Computed values

compound & symmetry & case & functional & remark & ΔE$_{sub}$ [eV] \\
\hline
Nb$_{3}$Se$_{4}$ & No. 176 & point defect $\mathrm{Pd_{Nb}}$, 1 out of 12 & hybrid DFT (HSE06) & - & 1.8 \\
ZrCrNi$_{4}$ & No. 216 & point defect $\mathrm{Nb_{Zr}}$, 1 out of 4 & DFT (r2SCAN) & not the ground state & 0.8 \\
MgPd$_{3}$In$_{3}$ & No. 166 & point defect $\mathrm{Ga_{In}}$, 1 out of 12 & rev-vdW-DF2 & doubtful: it includes the strain energy of another functional's geometry & 0.0 \\
ordered Cd$_{0.5}$Hg$_{0.5}$S$_{0.75}$Te$_{0.25}$ & No. 6 & point defect $\mathrm{Ga_{Hg}}$ (next to 3 S and 1 Te), 1 out of 8 & GAM & doubtful & -0.7 \\
TiPt$_{4}$Se$_{10}$ & No. 164 & point defect $\mathrm{Bi_{Pt}}$ (site 1 of 2), 1 out of 12 & BEEF-vdW & doubtful: it includes the strain energy of another functional's geometry & 1.0 \\
LaScRhSi$_{2}$ & No. 119 & point defect $\mathrm{Sn_{Si}}$, 1 out of 10 & PET-MAD-S 1.6 (machine-learned potential) & - & 0.4 \\
Ag$_{4}$CdGe$_{2}$S$_{7}$ & No. 9 & point defect $\mathrm{Br_{S}}$ (site 6 of 7), 1 out of 14 & r2SCAN+rVV10 & - & 0.4 \\
tungsten monoboride (WB) & No. 15 & point defect $\mathrm{Cd_{W}}$, 1 out of 14 & DFT (PBEsol) & - & 3.5 \\
Zr$_{5}$InPb$_{3}$ & No. 193 & point defect $\mathrm{Cd_{In}}$, 1 out of 4 & hybrid DFT (HSE06) & - & 0.5 \\
SrY2O4 & Cmcm & Ca substituting for Sr, 1 in 4 & r2SCAN+D3(BJ) & doubtful: it includes the strain energy of another functional's geometry & -0.1 \\
CN & Pnnm & B substituting for C, 1 in 16 & DFT (PBEsol) & - & -1.8 \\
NiAs-type titanium(II) sulfide & - & point defect $\mathrm{Pt_{Ti}}$, 1 out of 18 & DFT (PBEsol) & - & 3.6 \\
Ga$_{7}$P$_{2}$As$_{5}$ & No. 119 & point defect $\mathrm{Sb_{As}}$ (site 3 of 3), 1 out of 10 & AM05 & doubtful: it includes the strain energy of another functional's geometry & 0.7 \\
ordered CdS$_{0.75}$Te$_{0.25}$ & No. 6 & point defect $\mathrm{Tl_{Cd}}$ (site 2 of 4), 1 out of 16 & r2SCAN+D4 & - & 1.4 \\
Cd$_{6}$S$_{5}$Se & No. 10 & point defect $\mathrm{Te_{Se}}$, 1 out of 4 & DFT (PBEsol) & - & 0.8 \\
Pd5Cu2Sb & Fmmm & Bi substituting for Sb, 1 in 4 & DFT (r2SCAN) & - & 0.8 \\
Ba2Nb5O9 & P4/mmm & Ca substituting for Ba, 1 in 4 & SOGGA & - & 1.0 \\
Ag4Mn3Te8 & R-3m & Al substituting for Mn, 1 in 6 & DFT (PBEsol) & - & -0.7 \\
SrMg$_{2}$Rh$_{2}$ & No. 139 & point defect $\mathrm{Li_{Mg}}$, 1 out of 10 & DFT (PBEsol) & - & 1.0 \\
Ba$_{3}$Ta$_{2}$O$_{8}$ & No. 166 & point defect $\mathrm{W_{Ta}}$, 1 out of 4 & hybrid DFT (HSE06) & doubtful: it includes the strain energy of another functional's geometry & 4.3 \\
NbMoCoAl$_{9}$ & No. 149 & point defect $\mathrm{Zn_{Al}}$ (site 3 of 4), 1 out of 27 & DFT (r2SCAN) & - & 0.7 \\
Na$_{2}$ZrSe$_{3}$ & No. 12 & point defect $\mathrm{Mg_{Na}}$ (site 1 of 3), 1 out of 12 & PET-OMat-S (machine-learned potential) & - & 0.4 \\
BaTa4O6 & P4/mmm & K substituting for Ba, 1 in 4 & GAM & doubtful: it includes the strain energy of another functional's geometry & 0.9 \\
Hf$_{4}$SnC$_{2}$Bi & No. 187 & point defect $\mathrm{Al_{Sn}}$, 1 out of 4 & DFT (PBEsol) & doubtful & 0.4 \\
ordered GaP$_{0.25}$As$_{0.5}$Sb$_{0.25}$ & No. 156 & point defect $\mathrm{Te_{Sb}}$ (site 1 of 2), 1 out of 6 & hybrid DFT (HSE06) & - & 0.4 \\
stannite Cu2CdSiTe4 & I-42m & Se substituting for Cu, 1 in 8 & r2SCAN+D4 & doubtful: it includes the strain energy of another functional's geometry & 1.8 \\
B2 CoFe & Pm-3m & Ge substituting for Fe, 1 in 16 & PET-OMat-S (machine-learned potential) & - & -0.4 \\
LaBiO$_{2}$Te & No. 107 & point defect $\mathrm{Pb_{Bi}}$, 1 out of 5 & DFT (PBEsol) & - & 0.3 \\
LuPdSn & P31m & Y substituting for Lu, 1 in 9 & DFT (PBEsol) & - & -0.2 \\
ScCuSnS$_{3}$ & No. 11 & point defect $\mathrm{Hg_{Cu}}$, 1 out of 6 & TM & doubtful: it includes the strain energy of another functional's geometry & 1.9 \\
Ti$_{2}$Fe$_{3}$Sb$_{2}$ & No. 160 & point defect $\mathrm{Se_{Sb}}$ (13-fold site), 1 out of 8 & PET-OMat-S+D3(BJ) (machine-learned potential) & - & 0.4 \\
Ru$_{6}$NiAl$_{7}$ & No. 148 & point defect $\mathrm{Si_{Al}}$ (next to 1 Ni and 7 Ru), 1 out of 14 & DFT (r2SCAN) & - & -0.4 \\